Computed values

| formula | case | functional | remark | initial-state In 1s core-level binding energy shift relative to the In average in the defect-free film [eV] | initial-state chemical shift of the In 1s XPS binding energy from the same atom's defect-free value [eV] |
|---|---|---|---|---|---|
| amorphous InGaZnO4 | In atom (bonded to 5 O; to 6 O without the defect; 2.66 Å from the defect) at an O vacancy holding one H (charge -1; as H on metal; the missing O was bonded to 3 In and 1 Ga; nearest metals Ga at 2.0 Å, Ga at 2.2 Å, In at 2.3 Å, In at 2.3 Å and In at 2.9 Å) | r2SCAN meta-GGA | not checked against measurements; a learned potential made the glass; metals trap two of the electrons, and in HSE06 such forms are almost never as stable as charge +1; includes a lasting rearrangement of the glass; without the cell's charged background, about 0.2 eV higher per unit of positive charge; with the core hole its sign may differ | 0.56 | 0.22 |